Calculated properties

According to DFT-r2SCAN, the (21-30) face of moissanite-6H (SiC) has a surface energy of 3.30 J m-2. In the lab, SiC (phase not stated) shows a mean surface energy of 2.8 J/m² (ceramic).